DFT results

cubic antiperovskite Rb$_3$OBr was studied in DFT-r2SCAN, where its volume per atom equals 33.1 A^3/atom.
Zn2Ag2Al in I4/mmm was studied in DFT-PBEsol, where its lowest optical phonon frequency at Γ (imaginary shown as negative) equals 60.69 cm-1, its ρ$_{ab}$ (phonon-limited, 300 K) equals 5.043 μΩ cm, its phonon-limited electrical resistivity ρ$_c$ at 300 K equals 6.370 μΩ cm, its λ$_{ep}$ equals 0.385 and its mean free path of electrons at 300 K equals 16.74 nm.
Within DFT-HSE06, HfSiGe$_2$O$_8$ in Cmm2 is found to have a computed E$_g$^dir of 4.297 eV.
SrZrSi$_2$O$_7$ in C2 was studied in MS2, where its electron effective mass equals 2.52 m_e.
Sr$_2$CN$_2$F$_2$ in P$\bar{3}$m1 was studied in DFT-PBEsol, where its volume per atom equals 16.6 A^3/atom.
ScIn$_2$AlN$_4$ in Amm2 (under 4 GPa) was studied in DFT-HSE06, where its computed energy gap equals 2.44 eV.
Within DFT-r2SCAN, La$_2$AsTe in P4/mmm (remark: without LO-TO splitting) is found to have a highest phonon wavenumber at q = 0 (without LO–TO splitting) of 172 cm-1.
InAl$_3$AsSb$_3$ in Pm was studied in DFT-HSE06, where its formation energy from the elements equals -0.31 eV atom⁻¹.
Within DFT-HSE06, Ge$_3$PbC$_4$ in Pm (remark: without LO-TO splitting) is found to have a highest phonon wavenumber at q = 0 (without LO–TO splitting) of 1061 cm-1.
GdNi$_4$Sn in Cmmm was studied in DFT-r2SCAN, where its net spin moment equals 1.17 Bohr magnetons per atom.
LaYS$_2$ in P4/mmm was studied in DFT-PBEsol, where its lowest optical phonon frequency at Γ (imaginary shown as negative) equals 92.93 cm-1, its ρ$_{ab}$ (phonon-limited, 300 K) equals 20.27 μΩ cm, its phonon-limited electrical resistivity ρ$_c$ at 300 K equals 19.08 μΩ cm, its λ$_{ep}$ equals 0.555 and its mean free path of electrons at 300 K equals 5.633 nm.
Within r²SCAN+SOC, HfTa3P2 in I4mm is found to have a volume per atom of 16.4 A^3/atom.